First-principles data

Task: estimate the PBEsol result for an indium atom occupying a magnesium lattice site (In_{Mg}) in MgCu2 in R-3m (biaxial ε_∥ = -1.5% on (111), doping level 1/8).
Answer: density of states within about 0.4 eV of the Fermi level 0.376 states/eV per atom

Q: What does PBEsol give for TiNbGeSi3 in C222?
A: The density of states within about 0.4 eV of the Fermi level is 0.291 states/eV per atom.